HSE06 on r2SCAN geometries gives CdTe:Sb (F-43m, N_Sb = 4.5×10²⁰ cm⁻³, 3.12% of Te sites) (regular array of uncharged dopant atoms, r2SCAN+rVV10-optimized cell of the undoped host, spin-orbit effects omitted) (remark: not checked against measurements) a dopant-induced VB edge shift (host-core reference) of 0.167 eV, a fraction of spectral weight preserved at the valence band edge of 82 %, a VBM weight on Sb of 15 %, a change in CBM energy due to doping, with the host atom cores as reference of 0.055 eV, a spectral weight retained by the conduction band edge of 99 % and an atom-projected weight of Sb at the conduction band edge E_C of 1.6 %.
HSE06 on r2SCAN geometries gives 4H-SiC:Tl (P63mc, [Tl] = 1.3×10²¹ cm⁻³, 2.78% of C sites) (periodic neutral impurity centers of 3m symmetry, hexagonal site with a first shell of 4 Si, pristine r2SCAN lattice vectors, non-SOC calculation) (remark: not checked against measurements; another form is close in energy, and other methods may prefer it) a dopant-induced VB edge shift (host-core reference) of -0.186 eV, a fraction of spectral weight preserved at the valence band edge of 81 %, a VBM weight on Tl of 0.6 %, a difference in valence band edge energy between spin channels (minority minus majority) of 0.012 eV, a change in CBM energy due to doping, with the host atom cores as reference of 0.015 eV and a spectral weight retained by the conduction band edge of 87 %.
HSE06 on r2SCAN geometries gives InAlP₂ (P-4m2) containing 1.4×10²¹ C atoms/cm³ in place of 12.5% of the In atoms (ordered alloy, charge-neutral dopants repeated periodically, cell at the pristine-host r2SCAN lattice, dopant site symmetry m (Cs), spin-orbit omitted) (remark: not checked against measurements; another form is close in energy, and other methods may prefer it) a dopant-induced VB edge shift (host-core reference) of 0.138 eV, a fraction of spectral weight preserved at the valence band edge of 63 %, a VBM weight on C of 3.9 %, a difference in valence band edge energy between spin channels (minority minus majority) of -0.030 eV, a change in CBM energy due to doping, with the host atom cores as reference of 0.126 eV and a spectral weight retained by the conduction band edge of 61 %.
HSE06 on r2SCAN geometries gives orthorhombic Pmc2₁ MgZnO₂ with Ge at 1.3×10²¹ cm⁻³ on 6.25% of Zn sites (ordered alloy, charge-neutral dopants repeated periodically, cell at the pristine-host r2SCAN lattice, dopant site symmetry m (Cs), spin-orbit omitted) (remark: not checked against measurements; another form is close in energy, and other methods may prefer it) a dopant-induced VB edge shift (host-core reference) of -0.005 eV, a fraction of spectral weight preserved at the valence band edge of 82 % and a VBM weight on Ge of 0.0 %.
LAK on r2SCAN geometries gives 3C-SiC (F-43m) at a substitutional Se doping level of 7.6×10²⁰/cm³ (1.56% of C sites) (periodically doped with neutral impurities, r2SCAN cell parameters from before doping, excluding SOC) (remark: not checked against measurements) a dopant-induced VB edge shift (host-core reference) of -0.036 eV, a fraction of spectral weight preserved at the valence band edge of 99 %, a VBM weight on Se of 1.0 %, a change in CBM energy due to doping, with the host atom cores as reference of -0.165 eV, a spectral weight retained by the conduction band edge of 98 % and an atom-projected weight of Se at the conduction band edge E_C of 1.8 %.
LAK on r2SCAN geometries gives Re-doped InGaZnO₄ (R3m, 11.1% of In sites substituted, 1.4×10²¹ cm⁻³) (crystal with separate Ga and Zn layers, neutral dopants in a periodic supercell, undoped r2SCAN lattice parameters, without SOC) (remark: not checked against measurements) a dopant-induced VB edge shift (host-core reference) of 0.005 eV, a fraction of spectral weight preserved at the valence band edge of 97 %, a VBM weight on Re of 0.3 %, a difference in valence band edge energy between spin channels (minority minus majority) of 0.007 eV, a change in CBM energy due to doping, with the host atom cores as reference of 0.032 eV and a spectral weight retained by the conduction band edge of 99 %.
TASK on r2SCAN geometries gives AlP (F-43m) with Mg on 3.12% of the Al sites (7.6×10²⁰ cm⁻³) (periodic array of neutral dopants, at the undoped r2SCAN lattice, no spin-orbit coupling) (remark: not checked against measurements) a dopant-induced VB edge shift (host-core reference) of 0.088 eV, a fraction of spectral weight preserved at the valence band edge of 91 %, a VBM weight on Mg of 0.8 %, a change in CBM energy due to doping, with the host atom cores as reference of 0.053 eV, a spectral weight retained by the conduction band edge of 99 % and an atom-projected weight of Mg at the conduction band edge E_C of 0.4 %.
TASK on r2SCAN geometries predicts that 4H-SiC (space group P6₃mc) with 1.56% of the C atoms replaced by Cd (7.6×10²⁰ cm⁻³) (periodic neutral impurity centers of 3m symmetry, hexagonal site with a first shell of 4 Si, pristine r2SCAN lattice vectors, non-SOC calculation) (remark: not checked against measurements) has a dopant-induced VB edge shift (host-core reference) of -0.103 eV, a fraction of spectral weight preserved at the valence band edge of 87 %, a VBM weight on Cd of 0.4 %, a difference in valence band edge energy between spin channels (minority minus majority) of 0.020 eV, a change in CBM energy due to doping, with the host atom cores as reference of 0.052 eV and a spectral weight retained by the conduction band edge of 88 %.